{"formula": "Mg and Si co-doped wurtzite AlN (16.7% and 16.7% of cation sites, respectively)", "case": "single-domain (0001) epitaxial film, -2% biaxial strain, alloy modeled by one Al32Mg8Si8N48 SQS", "xc": "r²SCAN+rVV10", "remark": "not checked against measurements", "piezoelectric constant e33 [C/m2]": 1.09, "piezoelectric constant e31 [C/m2]": -0.70, "piezoelectric constant e15 [C/m2]": -0.46, "effective thin-film piezoelectric coefficient e31,f [C/m2]": -0.99}
{"formula": "wurtzite AlN with Be on 16.7% of the cation sites and Hf on 16.7% of the cation sites", "case": "stress-free, one quasi-random Al32Be8Hf8N48 cell, single domain", "xc": "r²SCAN+rVV10", "remark": "not checked against measurements", "piezoelectric constant e33 [C/m2]": 2.44, "piezoelectric constant e31 [C/m2]": -0.46, "piezoelectric constant e15 [C/m2]": -0.13, "effective thin-film piezoelectric coefficient e31,f [C/m2]": -1.64}
{"formula": "wurtzite AlN doped with 33.3% In on the cation sites", "case": "single-domain (0001) epitaxial film, -3% biaxial strain, alloy modeled by one Al32In16N48 SQS", "xc": "DFT-LDA", "remark": "not checked against measurements", "piezoelectric constant e33 [C/m2]": 0.91, "piezoelectric constant e31 [C/m2]": -0.81, "piezoelectric constant e15 [C/m2]": -0.61, "effective thin-film piezoelectric coefficient e31,f [C/m2]": -1.08}
{"formula": "wurtzite GaN doped with 4.17% B on the cation sites", "case": "single-domain (0001) epitaxial film, +1% biaxial strain, alloy modeled by one Ga46B2N48 SQS", "xc": "GGA-PBEsol", "remark": "not checked against measurements", "piezoelectric constant e33 [C/m2]": 0.83, "piezoelectric constant e31 [C/m2]": -0.32, "piezoelectric constant e15 [C/m2]": -0.22, "effective thin-film piezoelectric coefficient e31,f [C/m2]": -0.52}
{"formula": "polar orthorhombic (Pca21) HfO2 with Y on 12.5% of the cation sites, Ti on 6.25% of the cation sites and compensating vacancies on 3.12% of the O sites", "case": "stress-free, one quasi-random Hf26Y4Ti2O62 cell, single domain, axis 1 the long one and 3 along the polarization as counted from fluorite", "xc": "GGA-PBEsol", "remark": "not checked against measurements; the polar phase is strongly distorted", "piezoelectric constant e33 [C/m2]": -0.60, "piezoelectric constant e31 [C/m2]": -0.56, "piezoelectric constant e32 [C/m2]": -0.58, "piezoelectric constant e15 [C/m2]": 0.03, "piezoelectric constant e24 [C/m2]": 0.74}
{"formula": "wurtzite GaN doped with 41.7% La on the cation sites", "case": "zero stress, one Ga28La20N48 special quasirandom structure (SQS), single-domain", "xc": "HSE", "remark": "not checked against measurements", "piezoelectric constant e33 [C/m2]": 1.39, "piezoelectric constant e31 [C/m2]": -0.76, "piezoelectric constant e15 [C/m2]": -0.55, "effective thin-film piezoelectric coefficient e31,f [C/m2]": -1.48}
{"formula": "wurtzite GaN doped with 8.33% In on the cation sites", "case": "single-domain (0001) epitaxial film, 0% biaxial strain, alloy modeled by one Ga44In4N48 SQS", "xc": "GGA-PBEsol", "remark": "not checked against measurements", "piezoelectric constant e33 [C/m2]": 0.79, "piezoelectric constant e31 [C/m2]": -0.45, "piezoelectric constant e15 [C/m2]": -0.30, "effective thin-film piezoelectric coefficient e31,f [C/m2]": -0.65}
{"formula": "Ti-alloyed polar Pca2₁ ZrO2 with Ti on 6.25% of cation sites", "case": "(001) film, +1% biaxial strain, Zr30Ti2O64 SQS cell, single domain, axis 1 = long axis, axis 3 ∥ P (fluorite reference)", "xc": "r²SCAN", "remark": "not checked against measurements", "piezoelectric constant e33 [C/m2]": -1.95, "piezoelectric constant e31 [C/m2]": -3.29, "piezoelectric constant e32 [C/m2]": -2.30, "piezoelectric constant e15 [C/m2]": -0.59, "piezoelectric constant e24 [C/m2]": 0.69}
{"formula": "Zn and Ti co-doped wurtzite GaN (8.33% and 8.33% of cation sites, respectively)", "case": "zero stress, one Ga40Zn4Ti4N48 special quasirandom structure (SQS), single-domain", "xc": "r²SCAN", "remark": "not checked against measurements", "piezoelectric constant e33 [C/m2]": 0.83, "piezoelectric constant e31 [C/m2]": -0.39, "piezoelectric constant e15 [C/m2]": -0.23, "effective thin-film piezoelectric coefficient e31,f [C/m2]": -0.63}
{"formula": "oxygen-deficient ferroelectric o-phase HfO2 (Pca2_1), uncompensated, O-site vacancy fraction 3.12%", "case": "fully relaxed Hf32O62 supercell, single-domain, x_1 along the long axis and x_3 along P, with P referenced to fluorite", "xc": "r²SCAN+rVV10", "remark": "not checked against measurements", "piezoelectric constant e33 [C/m2]": -1.65, "piezoelectric constant e31 [C/m2]": -1.42, "piezoelectric constant e32 [C/m2]": -1.42, "piezoelectric constant e15 [C/m2]": -0.19, "piezoelectric constant e24 [C/m2]": 0.65}
{"formula": "w-AlN:In with In at 25% of cation sites, located in every other (0001) cation plane", "case": "relaxed lattice, Al36In12N48 simulation cell, single ferroelectric domain", "xc": "r²SCAN+rVV10", "remark": "not checked against measurements", "piezoelectric constant e33 [C/m2]": 1.19, "piezoelectric constant e31 [C/m2]": -0.55, "piezoelectric constant e15 [C/m2]": -0.39, "effective thin-film piezoelectric coefficient e31,f [C/m2]": -0.90}
{"formula": "HfO2 (polar orthorhombic Pca2₁) doped with Mg on 6.25% of the cation sublattice and charge-balanced by vacancies on 3.12% of O sites", "case": "zero external stress, one Hf30Mg2O62 SQS supercell, one domain, index 1 for the long axis and 3 for the polar axis, pointing along P relative to fluorite", "xc": "GGA-PBEsol", "remark": "not checked against measurements", "piezoelectric constant e33 [C/m2]": -0.82, "piezoelectric constant e31 [C/m2]": -0.87, "piezoelectric constant e32 [C/m2]": -1.05, "piezoelectric constant e15 [C/m2]": -0.03, "piezoelectric constant e24 [C/m2]": 0.66}